Calculated properties

Within DFT-r2SCAN, cubic ZrCo3B [Pm-3m] is found to have an elastic modulus c11 of 403 GPa, an elastic modulus c12 of 87.1 GPa and an elastic modulus c44 of 70.0 GPa.
Within DFT-r2SCAN, monoclinic LaMg3Ir2 [C2/m] is found to have an elastic modulus c11 of 136 GPa, an elastic modulus c12 of 53.3 GPa, an elastic modulus c13 of 49.0 GPa, an elastic modulus c22 of 128 GPa, an elastic modulus c23 of 70.7 GPa and an elastic modulus c33 of 99.6 GPa.